Calculations on MgMoRh2 (No. 123) with PBEsol (remark: doubtful) yield a mean Fermi velocity of 4.920 10⁵ m/s.
Calculations on Hf2HgTi (No. 123) (with the lattice vectors of MgHf2Ti) with PBEsol yield a mean Fermi velocity of 2.526 10⁵ m/s.
Calculations on MgZr3 (No. 139) (-1.5% (001) biaxial strain) with r2SCAN yield a mean Fermi velocity of 2.564 10⁵ m/s, an energy relative to the unstrained cell of 4.988 meV/atom and a mean in-plane stress, positive in tension of -2.349 GPa.
Calculations on AlIn2Sc (No. 123) with HSE12s (remark: doubtful) yield a mean Fermi velocity of 5.334 10⁵ m/s.
Calculations on L12 Pd3Ti (+0.75% (111) biaxial strain) with HISS yield a mean Fermi velocity of 3.259 10⁵ m/s, an energy relative to the unstrained cell of 2.015 meV/atom and a mean in-plane stress, positive in tension of 2.857 GPa.
Calculations on Hf2NTa (No. 65) with OFR2 (remark: doubtful) yield a mean Fermi velocity of 4.242 10⁵ m/s.
Calculations on VPd (P4/nmm) (on the lattice of TaPd) with HSE06 (remark: doubtful) yield a mean Fermi velocity of 2.811 10⁵ m/s.
Calculations on LaNi2Si (No. 166) with rSCAN yield a mean Fermi velocity of 4.537 10⁵ m/s.
With LDA, we obtain for AlIrMoW (No. 47) (remark: doubtful) a mean Fermi velocity of 3.894 10⁵ m/s.
Calculations on CaGaLiNi (No. 160) (with the lattice vectors of SrNiLiGa) with LDA (remark: doubtful) yield a mean Fermi velocity of 4.241 10⁵ m/s.
Calculations on W3Mo (Fm-3m) with LDA yield a mean Fermi velocity of 5.371 10⁵ m/s, a Drude plasma energy (mean over directions) of 7.781 eV and a resistivity times mean free path, ρλ (mean over directions) of 7.680 10⁻¹⁶ Ω m².
With LDA, we obtain for AlNiSc2 (No. 123) (with the lattice vectors of Sc2NiIn) (remark: doubtful) a mean Fermi velocity of 4.000 10⁵ m/s.
Calculations on GeNbPd (No. 187) with SCAN+rVV10 (remark: doubtful) yield a mean Fermi velocity of 3.352 10⁵ m/s.
Calculations on MgYAuGa (F-43m) (+2% uniaxial strain along [110], other dimensions held) with LDA yield a mean Fermi velocity of 8.298 10⁵ m/s, an energy relative to the unstrained cell of 3.173 meV/atom and a uniaxial stress, positive in tension of 2.643 GPa.
Calculations on Hf2ZnN (R-3m) (+1.2% biaxial strain in the (0001) plane) with r2SCAN+D3(BJ)-ATM (remark: doubtful) yield a mean Fermi velocity of 5.006 10⁵ m/s.
With HISS, we obtain for ScNb2Zn (P4/mmm) (remark: doubtful) a mean Fermi velocity of 3.551 10⁵ m/s.